* a free-standing (101) film of 6 cation layers cut from rutile (P42/mnm) TiO2, 2×1 cell, with 2 × (O added as a peroxide) on each face per 50 Å² cell: one-shot HSE06 on r2SCAN+rVV10 orbitals and geometries (remark: not checked against measurements; these methods wrongly put other TiO2 phases below rutile) energy relative to bulk rutile (P42/mnm) and isolated O2 at 0 K 377.6 meV per cation